LDA predicts that Ta4CoSi (space group I422) has an average DOS within approximately ±0.2 eV of the Fermi level of 0.909 states/eV per atom.
LDA predicts that the Pu2TaRh9 (0001) surface (space group P-3m1) (20.4 Å thick layer) has an average DOS within approximately ±0.2 eV of the Fermi level of 2.894 states/eV per atom.
PBEsol gives CaLa2Ir (space group R-3m) an average DOS within approximately ±0.2 eV of the Fermi level of 1.046 states/eV per atom, an average electron speed at the Fermi level of 2.967 10⁵ m/s, an arithmetic mean of the Voigt and Reuss shear moduli of 11.00 GPa, a Young's modulus (Voigt–Reuss–Hill average) of 28.49 GPa, a second-order elastic constant C11 of 54.03 GPa and a second-order elastic constant C12 of 20.05 GPa.
HSE03 gives the AlB2-type hafnium diboride (10-11) surface (space group P6/mmm) (10.6 Å thick layer) an average DOS within approximately ±0.2 eV of the Fermi level of 0.212 states/eV per atom.
r²SCAN gives RuNi2Cu (space group P-6m2) an average DOS within approximately ±0.2 eV of the Fermi level of 0.946 states/eV per atom and an average electron speed at the Fermi level of 3.572 10⁵ m/s.
LDA predicts that the (010) surface of AgIn5 (space group Cmmm) (13.1 Å film) (remark: doubtful) has an average DOS within approximately ±0.2 eV of the Fermi level of 0.391 states/eV per atom.
PBEsol predicts that Ti2VC (space group P63/mmc) has an average DOS within approximately ±0.2 eV of the Fermi level of 1.086 states/eV per atom.
HSE06 predicts that the HfTi3C2As2 (11-20) surface (space group P3m1) (8.0 Å thick layer) has an average DOS within approximately ±0.2 eV of the Fermi level of 0.267 states/eV per atom.
PBEsol predicts that the Sc3PdO (110) surface (space group Cmcm) (9.5 Å thick layer) has an average DOS within approximately ±0.2 eV of the Fermi level of 0.786 states/eV per atom.
PBEsol+D3(BJ) predicts that the BaZnIn3 (100) surface (space group I4mm) (4.7 Å thick layer) has an average DOS within approximately ±0.2 eV of the Fermi level of 0.589 states/eV per atom.
PBEsol gives the (110) surface of FePt2 (space group I4/mmm) (9.6 Å film) an average DOS within approximately ±0.2 eV of the Fermi level of 0.869 states/eV per atom, a spin polarization P close to the Fermi level of -31.29 % and a maximum site-projected spin moment of 3.189 μ_B.
vdW-DF-cx gives the Ti4Mo (100) surface (space group P21/m) (8.9 Å thick layer) an average DOS within approximately ±0.2 eV of the Fermi level of 1.552 states/eV per atom.
r2SCAN+D3(BJ)-ATM+SOC predicts that the Ti5TaN6 (010) surface (space group C2/m) (13.5 Å thick layer) has an average DOS within approximately ±0.2 eV of the Fermi level of 0.416 states/eV per atom.
mBEEF predicts that LaNiAs2 (space group P4/nmm) has an average DOS within approximately ±0.2 eV of the Fermi level of 0.717 states/eV per atom.
r²SCAN predicts that Ti2Co7 (space group Fmmm) (remark: doubtful) has an average DOS within approximately ±0.2 eV of the Fermi level of 0.893 states/eV per atom, a spin polarization P close to the Fermi level of -47.13 %, an arithmetic mean of the Voigt and Reuss shear moduli of 77.91 GPa, a Young's modulus (Voigt–Reuss–Hill average) of 204.0 GPa, a maximum site-projected spin moment of 1.814 μ_B and a Poisson's ratio (Hill) of 0.309.
HSE06 gives the Ca2Sn2AsP (110) surface (space group P4mm) (8.9 Å thick layer) an average DOS within approximately ±0.2 eV of the Fermi level of 0.137 states/eV per atom.